Simulation summary

Calculations on atomic B adlayer on Co(0001) (0.85 nm² surface supercell) with rev-vdW-DF2 (remark: not checked against measurements) yield a mean formation energy per adsorbate (1.2 per nm², against BH3(g) and H2(g)) of -0.46 eV.
With r2SCAN+rVV10, we obtain for rutile TiO2 with 2 Al for Ti and 1 O vacancy in 16 formula units (lowest arrangement found, (110) film clamped to the lattice of RuO2, space group Cm, the ideal rutile cell's axes a ≤ b) (remark: this method missed its lab check; the rutile cell can't hold a distortion that may lower it; for one orientation of the dopants; the cell is polar, so this may be a frozen ferroelectric's response; r2SCAN+rVV10 missed a lab check of how strain shifts anatase's soft mode; undoped rutile TiO2 comes out much too soft) a soft-mode frequency along a of 101 cm-1, a soft-mode frequency along b of 101 cm-1, a soft-mode frequency along c of 103 cm-1, a soft-mode share of the ionic permittivity along a of 0.13, a soft-mode share of the ionic permittivity along b of 0.13 and a soft-mode share of the ionic permittivity along c of 0.20.
Calculations on SiH2N(C(CH3)(NCH3))(CH3) adsorbed on Si-terminated MnP-type RhSi(011) (axes b < a < c) with optB88-vdW//rev-vdW-DF2 (remark: the same calculation in rev-vdW-DF2 missed its lab check) yield a formation energy (against CH4(g), NH3(g), SiH4(g) and H2(g)) of 1.54 eV.
With ωB97X-D3(BJ), we obtain for an intermediate species formed as TaI5 and N2H4 undergo gas-phase protonolysis to Ta(NH2NH)I4 and HI (singlet electronic state, H still bonded to N and Ta newly bonded to N, no other reacting bonds present) a Ta-I distance (bond that the reaction breaks) of 4.69 Å, a Ta-I Mayer bond order (bond that the reaction breaks) of 0.05, a H-N distance (bond that the reaction breaks) of 1.06 Å, a H-N Mayer bond order (bond that the reaction breaks) of 0.81, a Ta-N distance (bond that the reaction forms) of 2.19 Å and a Ta-N Mayer bond order (bond that the reaction forms) of 1.20.
Calculations on cyclo[CH(SiCl2)CHCHCHCH](ads) → Cp(ads) + SiCl2(ads) on the Si-terminated (111) surface of C54-TiSi2 with rev-vdW-DF2 (remark: this method missed its lab check) yield an activation barrier from the adsorbed reactant of 0.35 eV.
Calculations on the recoil ejection of SiF from the surface of H-passivated Si(100)-2×1 (one H on every dimer atom) after H-to-F exchange at an areal density of 1.7 nm⁻² (single trajectory, recoil energy 8.683 eV, whole SiF group kicked along the outward surface normal, 3 Si–Si bonds to the surface, group's Si atom 1.51 Å below the topmost atom, 1.18 nm² cell, 0 K) with r2SCAN molecular dynamics yield a largest displacement in the slab (as the SiF comes clear) of 1.07 Å.
With LDA on r2SCAN+rVV10 geometries, we obtain for a free-standing (101) film of 6 cation layers cut from tetragonal (P42/nmc) HfO2 (indexed on a 3.6 × 3.6 × 5.2 Å cell, bare, doped with 2 In for Hf and 1 O vacancy per 45 Å² cell, dopants in the middle layers) (remark: not checked against measurements; the doped film is only metastable) a solution energy (taking up bixbyite In2O3 and giving off monoclinic HfO2) of 0.959 eV per In and a magnitude of the change on doping in the vacuum-level step of 0.58 eV.
Calculations on a single Mo adatom on a pseudomorphic Ag bilayer on Mo(110) with transition-state theory on r2SCAN+rVV10 (remark: not checked against measurements; a lower route may have been missed; the added element's arrangement is assumed) yield a rate per path of hopping in the easiest direction (25 °C) of 1.6e+08 s⁻¹, a rate per path of hopping in the easiest direction (100 °C) of 1.1e+09 s⁻¹, a rate per path of hopping in the easiest direction (250 °C) of 9.6e+09 s⁻¹ and a rate per path of hopping in the easiest direction (400 °C) of 3.2e+10 s⁻¹.
With scalar-relativistic LDA, we obtain for an isolated pair of neutral Na and Pb atoms (lowest electronic state found, head-on collision, by centre-of-mass energy) (remark: not checked against measurements) a distance of closest approach (at 300 eV) of 0.788 Å, a distance of closest approach (at 1000 eV) of 0.552 Å and a distance of closest approach (at 3000 eV) of 0.3804 Å.
Calculations on bis(cyclopentadienyl)ruthenium adsorbed on NiAl(110) (clean surface) (in-plane cell area 0.92 nm², pressure of the gas 10 Pa) with transition-state theory on optB88-vdW//r2SCAN+rVV10 (remark: not checked against measurements) yield a log10 of the equilibrium fractional coverage by the intact molecule, ignoring reactions (250 °C) of -5.9.
With rev-vdW-DF2, we obtain for CCHCHC* on Ir(111) a net Bader charge on the adsorbate of -0.67 e, a work function change on adsorption (one adsorbate per 1.03 nm²) of -0.63 eV and a highest harmonic wavenumber of the adsorbate of 3081 cm-1.
Calculations on an O atom (bonded to 3 In at 2.01 to 2.21 Å) in amorphous In-Ga-Zn oxide (In:Ga:Zn = 3:1:2) (defect-free, quenched sample 5) with r2SCAN with semicore states (remark: such values missed their lab check; a learned potential made the glass) yield a quadrupole coupling C_Q of ¹⁷O of 4.30 MHz.
Calculations on the reaction Ru(tmm)(CO)3 → Ru(tmm)(CO)2* + CO (Ru(tmm)(CO)3 = tricarbonyl(trimethylenemethane)ruthenium) on a-Ta2O5 (4.7 OH/nm²) (in-plane cell area 1.27 nm², pressure of the gas 10 Pa) with transition-state theory on HSE06-D3(BJ)//r2SCAN+rVV10 (remark: r2SCAN+rVV10 missed its lab check on sticking probabilities; one patch of a glass that a learned potential made; the slab has a lower form) yield a log10 of the net rate per site in s⁻¹, ignoring competing reactions (150 °C) of -9.2, a log10 of the net rate per site in s⁻¹, ignoring competing reactions (250 °C) of -7.6, a log10 of the net rate per site in s⁻¹, ignoring competing reactions (350 °C) of -6.5 and a log10 of the net rate per site in s⁻¹, ignoring competing reactions (450 °C) of -5.7.
With harmonic transition-state theory on r2SCAN+rVV10//rev-vdW-DF2, we obtain for the reaction Rh(acac)(cod)* + O* → Rh(CH3C(O)CHC(CH2)O)(cod)* + OH* on Rh(111) (acac: acetylacetonate, cod: 1,5-cyclooctadiene) (remark: the same calculation in rev-vdW-DF2 missed its lab check on barriers; the slab's lower magnetic state isn't used) a log10 of the forward rate constant in s⁻¹ (200 °C, per site at unit coverages) of 2.8, a log10 of the forward rate constant in s⁻¹ (300 °C, per site at unit coverages) of 4.5, a log10 of the forward rate constant in s⁻¹ (400 °C, per site at unit coverages) of 5.8 and a log10 of the backward rate constant in s⁻¹ (300 °C, per site at unit coverages) of 2.9.
Calculations on an isolated neutral Ar–Pt atom pair (CM-frame energies, classical scattering off the repulsive wall of the lowest electronic state found) with scalar-relativistic PBE0 (remark: not checked against measurements) yield a momentum-transfer cross section (at 100 eV) of 4.19 Å², a momentum-transfer cross section (at 300 eV) of 2.65 Å², a momentum-transfer cross section (at 1000 eV) of 1.47 Å² and a momentum-transfer cross section (at 3000 eV) of 0.761 Å².
Calculations on the reaction O-H* + Hf(MeCp)2Me(OMe) → O-Hf(MeCp)2(OMe)* + CH4 (Hf(MeCp)2Me(OMe) = methoxo(methyl)bis(methylcyclopentadienyl)hafnium) at a full inhibitor layer of (dimethylamino)trimethylsilane (bound by SiMe3(NMe2) + H* → SiC3H9* + C2H7N; 2.5 per nm²), less one molecule per cell, on a-HfO2 (6.7 OH/nm²) (1.19 nm² surface unit cell) with optB88-vdW//r2SCAN+rVV10 (remark: not checked against measurements; a spectator ligand has slipped on or left its metal; one patch of a glass that a learned potential made) yield a reaction energy (from the separated reactants to the adsorbed products) of -1.74 eV.